Calculated properties

compound, space group, system, functional, remark, surface energy [J/m²]
Zr4YN4 (101), No. 12, -, r²SCAN, -, 1.46
Ru4Sr3Ge4 (321), No. 217, -, r²SCAN, -, 1.30
HfNiAl, P-62m, "(0001) surface, no spin", r²SCAN, -, 2.29
Ba2LuSbO6, Fm-3m, (100) surface, r²SCAN, -, 1.21
Re4As6Se3 (01-12), No. 160, -, r²SCAN+rVV10, -, 0.99
Ta2P4O15, P21, (100) surface, r²SCAN, -, 0.86
Ba4GeAs4, P-43n, (210) surface, r²SCAN+rVV10, may be polar, 0.70
Bi2Ge2Se5 (0001), No. 164, -, r²SCAN, -, 0.04
Zr15FePb16O48 (111), No. 1, -, r²SCAN, -, 1.06
AgCu2SbTe4, I-42m, (103) surface, r²SCAN+rVV10, -, 0.45
AsTe2 (310), No. 12, -, r²SCAN+D4, -, 0.21
Sc3Pd2Hg3, P-62m, (10-11) surface, r²SCAN, -, 1.23
Ru2CeCP (111), No. 63, -, r²SCAN+rVV10, -, 2.05
Al3Fe (111), No. 136, without spin polarization, r²SCAN+rVV10, may be polar, 2.03
DyNd (01-18), No. 160, -, r²SCAN+rVV10, -, 1.08
ScInTe2, R-3m, (10-14) surface, r²SCAN, -, 0.27
Y2O4 (001), No. 12, -, r²SCAN, -, 1.06
Mo3InTe3 (21-30), No. 176, -, r²SCAN+rVV10, -, 0.33
Hf4NiGe4, C2/m, "(112) surface, no spin", PBEsol, -, 1.63
AlBeB (331), No. 216, -, r²SCAN, -, 1.87
YbCl2, Pbca, (001) surface, r²SCAN, -, 0.45
CdCu2GeS4 (001), No. 121, -, r²SCAN, may be polar, 1.13
Ba17PbCr12S36, C2, (310) surface, r²SCAN, -, 0.58
AuCa (111), No. 63, -, r²SCAN, -, 0.67
Ni3Fe7 (001), No. 123, -, r²SCAN, -, 2.51
La4PdCu3, Pm, (001) surface, r²SCAN, -, 0.96
Ge2Te3, P-31m, (10-13) surface, r²SCAN, -, 0.11
Fe9ZrHf2 (10-14), No. 166, -, r²SCAN, -, 2.64
Nb4Bi5KO18 (11-1), No. 8, -, r²SCAN, -, 0.75
Sn8Ge15ReO48, P1, (-111) surface, r²SCAN, -, 0.83
Ni2SrSb2 (116), No. 139, without spin polarization, r²SCAN+rVV10, -, 0.85
AgIrS2, P21/m, (11-1) surface, r²SCAN, -, 0.77